Computed values

formula; space group; case; functional; remark; result
a-InGaZnO4 at a low density of 5.24 g/cm³; -; "Ga atom (bonded to 4 O; 3.28 Å from the defect) at interstitial H (charge -1; as H on metal; nearest metals In at 1.8 Å, Zn at 2.7 Å, Zn at 2.7 Å, Ga at 2.9 Å and Ga at 3.3 Å)"; LAK on r²SCAN geometries; "such values missed their lab check; a learned potential made the glass; usually not the lowest form at this charge"; nuclear quadrupole coupling constant C_Q of ⁷¹Ga 22.7 MHz
hydroxylated m-ZrO2(-111) slab carrying 4.5 bridging OH per nm²; -; reaction O-H* + HfCpCl3 → O-Hf(C5H5)Cl2* + HCl (HfCpCl3 = trichloro(cyclopentadienyl)hafnium), 1.33 nm² cell; r²SCAN+rVV10; "this method missed its lab check on barriers; a higher saddle may lie on the way; an unconfirmed saddle"; energy of the transition state with respect to the separated reactants -1.39 eV
adsorbed nickel cluster of 3 atoms on the clean Ta-terminated θ-TaN(0001) surface; -; lowest form found, unreacted with the surface; r²SCAN+rVV10; "this method missed its lab check; the program warned about an electronic state; the slab's magnetism may be an artefact"; "island binding energy per atom with respect to well-separated adatoms (> 0 if bound) 0.05 eV; dissociation energy for loss of one atom as an isolated adatom 0.14 eV; energy per atom relative to the bulk metal -0.16 eV; E_bind per atom, free-atom reference (positive = stable) 5.01 eV"
the reaction SiHF2* → SiF2* + H* on Rh(111); -; -; harmonic transition-state theory on rev-vdW-DF2; "this method missed its lab check on barriers; the saddle is mainly another motion than the bond's breaking"; "log10 of the forward rate coefficient in s⁻¹ at 200 °C 12.1; log10 of the forward rate coefficient in s⁻¹ at 300 °C 12.1; log10 of the forward rate coefficient in s⁻¹ at 400 °C 12.1; log10 of the reverse rate constant in s⁻¹ at 300 °C, per site at unit coverages 3.1"
zincblende SiGe; -; interstitial H atom (H_i), an ordered alloy, charge +1, C3v symmetry, local vibrational mode: the 3rd highest of 3, a bend or wag of H across its bonds to Si and Ge, 2-fold degenerate, in a phonon gap; r2SCAN; less sure, as it changed much in a smaller cell; "kinetic energy distribution (KED) fraction for the H atom in the defect 0.63; normalized kinetic energy distribution (KED) weight of the Si atom contributing most to the mode out of 3 nearby 0.04; fractional contribution of a nearby silicon atom to the kinetic energy of the mode (2nd highest of 3 such contributions) 0.04; normalised kinetic energy distribution (KED) weight of the Si atom contributing 3rd most to the mode out of 3 nearby 0.04; fraction of the mode's kinetic energy on a Si atom 1.56 Å from the defect's H atom 0.04"
gaseous SnEtCl3⁻; -; doublet, anion of: trichloro(ethyl)tin; ωB97X-D3(BJ); -; zero-point energy correction 1.842 eV
anatase TiO2; -; (101) film at 0% biaxial strain, space group I41/amd; PBEsol; not checked against measurements; "minimum Γ-point optical phonon wavenumber (24-atom cell, without LO/TO splitting) 69 cm-1; highest optic-mode wavenumber at the Brillouin-zone centre (cell of 24 atoms, LO–TO splitting omitted) 807 cm-1"
AlN, layered hexagonal, buckling suppressed by constraint, cation-site dopants Ca (8.33%) and Hf (8.33%); -; stress-free, one quasi-random Al40Ca4Hf4N48 cell; r²SCAN+rVV10; not checked against measurements; "unit-cell parameter a 3.379 Å; c-axis lattice constant 4.289 Å"
α-cristobalite SiO2(101) with 4.9 single silanols per nm²; -; "C atom (in C4H12N, which has no bond to the surface; bonded to 2 H, N and C; one of 2 alike) of reacted HNEt2 (turned into C4H12N (with H from the slab, with no bond to the surface)), coverage 0.61 per nm²"; r²SCAN ΔSCF on r²SCAN+rVV10 geometries; "its lab check passed, but had no case like this; other products may be lower"; C 1s core ionization energy (relative to the vacuum level of the surface with no adsorbate, calibrated using one experimental peak) 292.02 eV
nitrogen-containing SiO2 on the ±(0001) surfaces of 4H-SiC; -; "C atom (bonded to 1 H at 1.10 Å and 3 Si at 1.92 to 1.96 Å; bonded to the added H; 3.9 Å into the 4H-SiC from the interface at the Si face (0001) of 4H-SiC) at interstitial H (charge +1; 4.5 Å into the 4H-SiC from the interface at the Si face (0001) of 4H-SiC) in a stack"; PBEsol ΔSCF on HSE06 geometries; "atoms' shifts narrowly missed their lab check; one small model of the interface"; "C 1s CLS vs. the same atom with the defect absent 1.63 eV; initial-state C 1s binding energy shift relative to the same atom in the defect-free structure 1.64 eV; final-state contribution to the C 1s core-level shift relative to the same atom without the defect -0.01 eV"
Ni2Al3; P-3m1; Ti on Al's site, the 2d Al site; RPBE; not checked against measurements; "formation energy above that of the most favorable Ti site, at the Ni-rich extreme where the formation energy of a native defect falls to zero 0.26 eV; formation energy above that of the most favorable Ti site, at the Al-rich extreme where the formation energy of a native defect falls to zero 0.86 eV; formation energy above that of the most favorable Ti site, for chemical potentials at the middle of their allowed range 0.56 eV"
bare α-Al2O3(0001); -; "surface Al atom (bonded to 3 O, and to O of the adsorbate; 0.2 Å above the adsorbate-free surface's top heavy atom) beside intact adsorbed acetylacetone (enol), coverage 0.73 per nm²"; PBEsol ΔSCF on r²SCAN+rVV10 geometries; "its calibration, in a metal, may not carry over; at best metastable, as a reacted form is lower"; Al 2p3/2 core ionization energy (relative to the vacuum level of the surface with no adsorbate, calibrated using one experimental peak) 78.97 eV
clean W(110); -; ordered monolayer of the thiol C10H5F17S (R-SH → RS* + ½ H2, R = 1H,1H,2H,2H-perfluorodecyl), 3.54 molecules per nm², 1 per cell; rev-vdW-DF2; -; "tail gauche bond count 0 per cell; number of adsorbate–surface bonds averaged over the molecules 3 per molecule; mean d(S_mol–W_surf) 2.47 Å"
acac ligand fragmentation (acac* → CH3C(O)CHC(CH2)O* + H*) on Mo(111); -; acac: acetylacetonate; harmonic transition-state theory on r²SCAN+rVV10//rev-vdW-DF2; the same calculation in rev-vdW-DF2 missed its lab check on barriers; "log10 of the forward rate coefficient in s⁻¹ at 200 °C 10.2; log10 of the forward rate coefficient in s⁻¹ at 300 °C 10.6; log10 of the forward rate coefficient in s⁻¹ at 400 °C 10.9; log10 of the reverse rate constant in s⁻¹ at 300 °C, per site at unit coverages 5.1"
the gas-phase dissociative electron attachment e⁻ + MeSO3H → CH3SO2 + OH⁻; -; parent molecule: methanesulfonic acid; B2GP-PLYP-D3(BJ)//ωB97X-D3(BJ); not checked against measurements; thermodynamic energy threshold E_thr at 0 K 1.91 eV
layered hexagonal (held flat) Al0.83Sc0.17N with Gd on 8.33% of the cation sites; -; stress-free, one quasi-random Al36Sc8Gd4N48 cell; r²SCAN+rVV10; "the same calculation in HSE06 missed its lab check; 4f levels left out"; computed VBM–CBM gap (counting any defect levels) 2.04 eV
gaseous SnMe2Cl2; -; name: dichlorodimethyltin; ωB97M-V without VV10//ωB97X-D3(BJ); -; dipole moment 3.73 D
rhombohedral diantimony tritelluride; -; Zn substituting for Sb (Zn_Sb); HSE06; this method missed its lab check; "maximum stable charge state 0.00 e; lower limit of the stable charge states -1 e"
a shorted capacitor of polar (Pca21) Hf0.5Zr0.5O2 (001) between Mo(110) electrodes; -; 8 cation planes thick, ordered alloy, bcc Mo strained to fit the film, abrupt single-domain model, polarization counted from cubic fluorite, with Ti in place of all the outermost cations at its top interface, polarized away from the top interface; HSE06 band edges on the r²SCAN+rVV10 line-up; this method missed its lab check; "electron Schottky barrier height with polarization pointing away from the interface 1.69 eV; n-type SBH (polarization into the interface) 1.93 eV; EF − EV at the interface that the polarisation points away from 4.08 eV; p-type Schottky barrier with polarisation pointing towards the interface 3.84 eV"
a (100) superlattice of rutile TiO2 and SnO2; -; 1 and 1 cation planes in turn, stress-free, space group Cmm2, the ideal rutile cell's axes, single domain at 0 K and fixed strain; PBEsol; "the same calculation in r2SCAN+rVV10 missed its lab check; undoped rutile TiO2 comes out much too soft"; "mean static dielectric constant ε0 29.2; zero-frequency relative permittivity along the layer normal 22.6; total (electronic + ionic) dielectric constant along a 22.6; static permittivity εb 22.6; c-axis static κ 42.4"
a free-standing (101) film of 5 cation layers cut from tetragonal (P42/nmc) Hf0.5Zr0.5O2; -; indexed on a 3.6 × 3.6 × 5.2 Å cell, Hf and Zr in alternate planes, with 4 H2O taken up on each face per 45 Å² cell; r²SCAN+rVV10; "not checked against measurements; it may have no barrier to the lower form; sensitive to the arrangement of H; only metastable"; "average bond length d of OH with 3 cation neighbors on the lower-vacuum-level side 2.35 Å; average Bader charge q(OH) at sites with 3 nearest-neighbour cations on the face of lower vacuum level -0.71 e; average bond length d of H2O with 1 cation neighbor on the lower-vacuum-level side 2.44 Å; atoms-in-molecules (AIM) charge averaged over H2O species bonded to 1 cation on the face with the lower-lying vacuum level -0.02 e"
gas-phase dissociative electron attachment e⁻ + SnH2(NMe2)2 → SnH(NMe2)2⁻ + H; -; -; ωB97M-V//ωB97X-D3(BJ); not checked against measurements; thermodynamic energy threshold E_thr at 0 K 0.92 eV
gas-phase dissociative ionization e⁻ + aniline → Ph + NH2⁺ + 2 e⁻; -; -; ωB97M-V//ωB97X-D3(BJ); -; thermodynamic energy threshold E_thr at 0 K 15.59 eV
antiperovskite PbLa3C; -; r2SCAN structure; PBEsol + Boltzmann transport with a constant mean free path; not checked against measurements; "transverse orbital magnetoresistance Δρ/ρ at Bλ = 100 T nm (averaged over three axes) 0.92 %; transverse orbital magnetoresistance Δρ/ρ at Bλ = 1000 T nm (averaged over three axes) 18 %; longitudinal orbital magnetoresistance Δρ/ρ at Bℓ = 100 T nm, averaged over three axes 0.19 %; longitudinal orbital magnetoresistance Δρ/ρ at Bℓ = 1000 T nm, averaged over three axes 2.3 %"